First-principles data

Crystal, Symmetry, Case, Theory, Remark, Computed band gap [eV], experimental value
rhombohedral Lu2NaRbO4, R-3m, -, DFT-HSE06, -, 5.29, -
orthorhombic InPb2CsO6, Immm, -, DFT-HSE06, -, 2.51, -
rhombohedral SnRhRbBr6, R3, -, vdW-DF-cx, -, 1.23, -
Ba4SnS5, I4, -, GW (G0W0 from r2SCAN), -, 3.13, -
orthorhombic Pt2Mg3LiAs, Cmme, -, DFT-HSE06, -, 0.00, -
rock-salt baria, -, -, DD-r2SCANH with spin-orbit coupling, -, 4.29, "band gap = 3.98 eV (NaCl structure, 2 K, direct, at X)"
tetragonal SnCrCu2S4, I-42m, -, DFT-HSE06, -, 0.65, -
Rb2C2O4, Pbam, -, DFT-HSE06, -, 4.75, -
half-Heusler BiNiSm, -, -, DFT-r2SCAN, 4f levels left out, 0.38, -
rhombohedral Co2Cs2O5, R-3m, -, DFT-HSE06, -, 3.02, -
double perovskite TaLa2LiO6, -, -, DFT-HSE06, -, 5.63, -
MgGe(BO3)2, P-31c, start: r²SCAN, GW (G0W0 from r2SCAN), -, 7.16, -